- threefold-coordinated Si with two O and one Ge neighbours near the SiO<sub>2</sub>/Ge(001) interface, 1.1 Å into the amorphous SiO2 from interface 2, total charge 0, reaction: Si• + NH3 → Si-NH2 + H: LC-ωPBE (remark: one path at one site in one model; the bonds that change differ from those named; the released atom ends up bonded, not free; an end point may not be fully relaxed; more than one step, with one saddle converged; the path dips below its end; the products have a lower arrangement; not checked against measurements) barrier height for the reverse reaction 0.48 eV
- HfF4(100), ligand transfer F* + AlCl(CH3)2 → CH3* + AlFCl(CH3), which hands CH3 to a top Hf atom (originally bonded to 6 F; already with 2 CH3 in place of as many F), 1.52 nm² cell: HSE06-D3(BJ)//r2SCAN+rVV10 (remark: r2SCAN+rVV10 missed its lab check on barriers; a lower path may exist; other bonds change too; the barrier may be largely the molecule's release from another site) E<sub>a</sub>,rev (from the adsorbed products) 1.18 eV
- clean AlN(0001)-(2×2) surface with Al adatoms, reaction Si2H6(g) → SiH3* + SiH3* (dissociative adsorption; SiH3 goes to the Al adatom and SiH3 to the Al rest atom) at an adatom and the nearest rest atom (bare Al and bare Al), periodic cell with a 1.00 nm² cross section: rev-vdW-DF2//r2SCAN+rVV10 (remark: r2SCAN+rVV10 missed its lab check on barriers; one fragment hasn't reached its own site; other bonds change too; the product isn't quite the equation's; the saddle may be that of another motion) backward energy barrier 1.02 eV
- β-Si3N4(0001) with 6.0 F and 6.0 NH per nm², etch step (*N)2SiF2 + HF(g) + HF(g) → (*N)SiF3 + *NH + HF(g) (HF breaking the Si-N back bond, with a second HF as the proton's relay; once the site has reacted with 1 HF; the site also has a dative bond to *NH2), 1.50 nm² cell: rev-vdW-DF2//r2SCAN+rVV10 (remark: r2SCAN+rVV10 missed its lab check on barriers; a higher saddle may lie on the way; a lower path may exist; other bonds change too) reverse barrier height measured from the adsorbed product state 2.30 eV